Computed values

Al (Fm-3m), F-H pair (F off-centre on a vacant Al site and interstitial H), 108-site supercell, 2.19 Å apart, sharing 2 host neighbours, F beside 3 Al, H beside 4 Al by RPBE on rescaled r2SCAN geometries (remark: not checked against measurements; takes r2SCAN's k-mesh correction, which is too large for this functional; may include binding to the vacancy beside F; the interaction reaches far, so further shells and periodic images may matter) → E<sub>b</sub> (positive if bound) 0.107 eV
single Cs adatom on free-standing monolayer h-BN containing a B monovacancy with its 3 edge atoms substituted by O by r2SCAN+rVV10 (remark: this method missed its lab check) → depth of the deepest binding site below the free-atom energy (positive if bound) 0.52 eV, saddle-point energy for permeation relative to the free atom 6.80 eV, ΔE at the most stable site vs. bulk Cs 0.26 eV, energy relative to bulk Cs at the transition state for passing through 7.58 eV, ΔE at the most stable site, relative to an adatom on the defect-free sheet -0.24 eV, ΔE<sub>TS</sub> for passing through the sheet (ref. adatom on pristine sheet) 7.08 eV
Cu (Fm-3m), interstitial B paired with Ti substituting for Cu, cell with 108 lattice sites, defect–defect distance 2.59 Å, 3 bridging host atoms, B 6-fold coordinated to Cu by PBEsol on rescaled r2SCAN geometries (remark: not checked against measurements; the lone B has another site of nearly the same energy) → E<sub>b</sub> (positive if bound) 0.242 eV
one Bi atom on defect-free freestanding single-layer 1H-MoTe<sub>2</sub> by r2SCAN+rVV10 (remark: this method missed its lab check) → depth of the deepest binding site below the free-atom energy (positive if bound) 0.37 eV, saddle-point energy for permeation relative to the free atom 1.86 eV, ΔE at the most stable site vs. bulk Bi 2.17 eV, energy relative to bulk Bi at the transition state for passing through 4.41 eV